First-principles data

Formula; System; Method; Remark; Result
substrate-free ultrathin film of anatase-type TiO2 (parent space group I41/amd, (101) orientation, 6 cation layers); 2×1 cell, bare, Al–F codoped (1 Al for Ti, 1 F for O) per 39 Å² cell, dopants in the second cation layer; r2SCAN+rVV10; not checked against measurements; "mean change on doping in the bond vectors of cation layer 1 (counted from the face near the dopants) 0.04 Å; mean change on doping in the bond vectors of cation layer 2 (counted from the face near the dopants) 0.13 Å; mean change on doping in the bond vectors of cation layer 3 (counted from the face near the dopants) 0.02 Å; mean change on doping in the bond vectors of cation layer 4 (counted from the face near the dopants) 0.01 Å; mean change on doping in the bond vectors of cation layer 5 (counted from the face near the dopants) 0.01 Å; mean change on doping in the bond vectors of cation layer 6 (counted from the face near the dopants) 0.01 Å"
vacuum-separated Hf0.5Zr0.5O2 (001) slab containing 6 cation planes and constructed from the antipolar orthorhombic structure (space group Pbca); indexed on a 10.0 × 5.2 × 5.1 Å cell, Hf and Zr in alternate planes, bare, doped with 1 La for Hf and 1 interstitial H per 53 Å² cell, dopants in the outermost cation layer; r2SCAN+rVV10; "not checked against measurements; includes a lasting rearrangement of the host"; "mean change on doping in the bond vectors of cation layer 1 (counted from the face near the dopants) 0.54 Å; mean change on doping in the bond vectors of cation layer 2 (counted from the face near the dopants) 0.22 Å; mean change on doping in the bond vectors of cation layer 3 (counted from the face near the dopants) 0.05 Å; mean change on doping in the bond vectors of cation layer 4 (counted from the face near the dopants) 0.01 Å; mean change on doping in the bond vectors of cation layer 5 (counted from the face near the dopants) 0.01 Å; mean change on doping in the bond vectors of cation layer 6 (counted from the face near the dopants) 0.00 Å"
a free-standing (001) film of 6 cation layers cut from polar orthorhombic (Pca21) ZrO2; polar axis c, 1×2 cell, with 2 × (OH⁻ added on the positive face and H⁺ added on the negative face), doped with 2 Sc for Zr and 1 O vacancy per 53 Å² cell, dopants in the outermost cation layer at the polarization's negative face; r2SCAN+rVV10; not checked against measurements; "mean change on doping in the bond vectors of cation layer 1 (counted from the polarization's positive face) 0.00 Å; mean change on doping in the bond vectors of cation layer 2 (counted from the polarization's positive face) 0.01 Å; mean change on doping in the bond vectors of cation layer 3 (counted from the polarization's positive face) 0.02 Å; mean change on doping in the bond vectors of cation layer 4 (counted from the polarization's positive face) 0.06 Å; mean change on doping in the bond vectors of cation layer 5 (counted from the polarization's positive face) 0.24 Å; mean change on doping in the bond vectors of cation layer 6 (counted from the polarization's positive face) 0.75 Å"
free-standing rutile (P42/mnm) TiO2(110) slab with 6 cation layers; 2×1 lateral cell (38 Å²), no adsorbates, 2 substitutional Sm at Ti sites and 1 V_O, dopants in the subsurface cation layer; r2SCAN+rVV10; not checked against measurements; "mean change on doping in the bond vectors of cation layer 1 (counted from the face near the dopants) 0.17 Å; mean change on doping in the bond vectors of cation layer 2 (counted from the face near the dopants) 1.10 Å; mean change on doping in the bond vectors of cation layer 3 (counted from the face near the dopants) 0.24 Å; mean change on doping in the bond vectors of cation layer 4 (counted from the face near the dopants) 0.09 Å; mean change on doping in the bond vectors of cation layer 5 (counted from the face near the dopants) 0.02 Å; mean change on doping in the bond vectors of cation layer 6 (counted from the face near the dopants) 0.01 Å"
a free-standing (001) film of 6 cation layers cut from monoclinic (P21/c) ZrO2; 2×1 cell, bare, doped with 1 Si for Zr per 54 Å² cell, dopants in the middle layers; r2SCAN+rVV10; "not checked against measurements; the doped film is only metastable"; "mean change on doping in the bond vectors of cation layer 1 (counted from the surface, mean of both faces) 0.15 Å; mean change on doping in the bond vectors of cation layer 2 (counted from the surface, mean of both faces) 0.24 Å; mean change on doping in the bond vectors of cation layer 3 (counted from the surface, mean of both faces) 0.33 Å"
substrate-free Hf0.5Zr0.5O2 film with a thickness of 6 cation layers, cut parallel to the (001) plane of the polar Pca21 crystal; polar axis c, Hf and Zr in alternate planes, 1×2 cell, with 2 × (OH⁻ added on the positive face and H⁺ added on the negative face), doped with 1 Ti for Hf per 53 Å² cell, dopants in the middle layers; r2SCAN+rVV10; not checked against measurements; "mean change on doping in the bond vectors of cation layer 1 (counted from the polarization's positive face) 0.01 Å; mean change on doping in the bond vectors of cation layer 2 (counted from the polarization's positive face) 0.02 Å; mean change on doping in the bond vectors of cation layer 3 (counted from the polarization's positive face) 0.04 Å; mean change on doping in the bond vectors of cation layer 4 (counted from the polarization's positive face) 0.07 Å; mean change on doping in the bond vectors of cation layer 5 (counted from the polarization's positive face) 0.04 Å; mean change on doping in the bond vectors of cation layer 6 (counted from the polarization's positive face) 0.03 Å"
isolated slab with 6 metal-atom layers built from bulk P42/nmc ZrO2 in the (101) orientation; indexed on a 3.6 × 3.6 × 5.2 Å cell, with 2 H2O taken up on each face, doped with 1 Sr for Zr and 1 O vacancy per 45 Å² cell, dopants in the second cation layer; r2SCAN+rVV10; "not checked against measurements; includes a lasting rearrangement of the host"; "mean change on doping in the bond vectors of cation layer 1 (counted from the face near the dopants) 0.72 Å; mean change on doping in the bond vectors of cation layer 2 (counted from the face near the dopants) 0.55 Å; mean change on doping in the bond vectors of cation layer 3 (counted from the face near the dopants) 0.24 Å; mean change on doping in the bond vectors of cation layer 4 (counted from the face near the dopants) 0.07 Å; mean change on doping in the bond vectors of cation layer 5 (counted from the face near the dopants) 0.02 Å; mean change on doping in the bond vectors of cation layer 6 (counted from the face near the dopants) 0.03 Å"
unsupported 6-cation-layer slab model of the (111) surface of cubic fluorite CeO2 (Fm-3m); 1×2 supercell, non-passivated, 2 Y_Ce and 1 V_O in each 102 Å² cell, dopants placed in the outermost cation layer; r2SCAN+rVV10; not checked against measurements; "mean change on doping in the bond vectors of cation layer 1 (counted from the face near the dopants) 0.26 Å; mean change on doping in the bond vectors of cation layer 2 (counted from the face near the dopants) 0.07 Å; mean change on doping in the bond vectors of cation layer 3 (counted from the face near the dopants) 0.02 Å; mean change on doping in the bond vectors of cation layer 4 (counted from the face near the dopants) 0.01 Å; mean change on doping in the bond vectors of cation layer 5 (counted from the face near the dopants) 0.00 Å; mean change on doping in the bond vectors of cation layer 6 (counted from the face near the dopants) 0.00 Å"
a free-standing (-111) film of 6 cation layers cut from monoclinic (P21/c) HfO2; bare, doped with 2 Nd for Hf and 1 O vacancy per 44 Å² cell, dopants in the second cation layer; r2SCAN+rVV10; "not checked against measurements; includes a move of the O vacancy to the surface"; "mean change on doping in the bond vectors of cation layer 1 (counted from the face near the dopants) 0.80 Å; mean change on doping in the bond vectors of cation layer 2 (counted from the face near the dopants) 0.61 Å; mean change on doping in the bond vectors of cation layer 3 (counted from the face near the dopants) 0.20 Å; mean change on doping in the bond vectors of cation layer 4 (counted from the face near the dopants) 0.09 Å; mean change on doping in the bond vectors of cation layer 5 (counted from the face near the dopants) 0.04 Å; mean change on doping in the bond vectors of cation layer 6 (counted from the face near the dopants) 0.03 Å"
isolated slab with 6 metal-atom layers built from bulk P21/c ZrO2 in the (111) orientation; aluminum doping in the outermost cation plane, 2 Al in place of Zr plus 1 O vacancy per 49 Å², bare surfaces; r2SCAN+rVV10; not checked against measurements; "mean change on doping in the bond vectors of cation layer 1 (counted from the face near the dopants) 0.70 Å; mean change on doping in the bond vectors of cation layer 2 (counted from the face near the dopants) 0.14 Å; mean change on doping in the bond vectors of cation layer 3 (counted from the face near the dopants) 0.03 Å; mean change on doping in the bond vectors of cation layer 4 (counted from the face near the dopants) 0.01 Å; mean change on doping in the bond vectors of cation layer 5 (counted from the face near the dopants) 0.01 Å; mean change on doping in the bond vectors of cation layer 6 (counted from the face near the dopants) 0.00 Å"
substrate-free ZrO2 film with a thickness of 6 cation layers, cut parallel to the (001) plane of the polar Pca21 crystal; Ce-doped in the outermost cation plane of the positive polar face, 1 Zr replaced per 1×2 cell of 53 Å², 2 OH⁻ per cell added to that face and 2 H⁺ to the negative face, polar axis c; r2SCAN+rVV10; not checked against measurements; "mean change on doping in the bond vectors of cation layer 1 (counted from the polarization's positive face) 0.14 Å; mean change on doping in the bond vectors of cation layer 2 (counted from the polarization's positive face) 0.07 Å; mean change on doping in the bond vectors of cation layer 3 (counted from the polarization's positive face) 0.03 Å; mean change on doping in the bond vectors of cation layer 4 (counted from the polarization's positive face) 0.01 Å; mean change on doping in the bond vectors of cation layer 5 (counted from the polarization's positive face) 0.01 Å; mean change on doping in the bond vectors of cation layer 6 (counted from the polarization's positive face) 0.00 Å"
a free-standing (001) film of 6 cation layers cut from polar orthorhombic (Pca21) HfO2; polar axis c, 1×2 cell, with 2 × (OH⁻ added on the positive face and H⁺ added on the negative face), doped with 1 Nb for Hf and 1 N for O per 52 Å² cell, dopants in the outermost cation layer at the polarization's positive face; r2SCAN+rVV10; "not checked against measurements; includes a lasting rearrangement of the host"; "mean change on doping in the bond vectors of cation layer 1 (counted from the polarization's positive face) 0.20 Å; mean change on doping in the bond vectors of cation layer 2 (counted from the polarization's positive face) 0.12 Å; mean change on doping in the bond vectors of cation layer 3 (counted from the polarization's positive face) 0.08 Å; mean change on doping in the bond vectors of cation layer 4 (counted from the polarization's positive face) 0.03 Å; mean change on doping in the bond vectors of cation layer 5 (counted from the polarization's positive face) 0.01 Å; mean change on doping in the bond vectors of cation layer 6 (counted from the polarization's positive face) 0.01 Å"
isolated slab with 6 metal-atom layers built from bulk P21/c ZrO2 in the (-111) orientation; 2×1 lateral cell (89 Å²), no adsorbates, 2 substitutional Y at Zr sites and 1 V_O, dopants in the subsurface cation layer; r2SCAN+rVV10; "not checked against measurements; includes a move of the O vacancy to the surface"; "mean change on doping in the bond vectors of cation layer 1 (counted from the face near the dopants) 0.47 Å; mean change on doping in the bond vectors of cation layer 2 (counted from the face near the dopants) 0.27 Å; mean change on doping in the bond vectors of cation layer 3 (counted from the face near the dopants) 0.13 Å; mean change on doping in the bond vectors of cation layer 4 (counted from the face near the dopants) 0.07 Å; mean change on doping in the bond vectors of cation layer 5 (counted from the face near the dopants) 0.04 Å; mean change on doping in the bond vectors of cation layer 6 (counted from the face near the dopants) 0.03 Å"
isolated slab with 6 metal-atom layers built from bulk P21/c HfO2 in the (001) orientation; 2×1 surface cell, unpassivated surfaces, 1 Al_Hf and 1 F_O co-doping per 53 Å² supercell, dopants in the first (outermost) cation layer; r2SCAN+rVV10; "not checked against measurements; includes a lasting rearrangement of the host"; "mean change on doping in the bond vectors of cation layer 1 (counted from the face near the dopants) 0.46 Å; mean change on doping in the bond vectors of cation layer 2 (counted from the face near the dopants) 0.19 Å; mean change on doping in the bond vectors of cation layer 3 (counted from the face near the dopants) 0.05 Å; mean change on doping in the bond vectors of cation layer 4 (counted from the face near the dopants) 0.02 Å; mean change on doping in the bond vectors of cation layer 5 (counted from the face near the dopants) 0.01 Å; mean change on doping in the bond vectors of cation layer 6 (counted from the face near the dopants) 0.01 Å"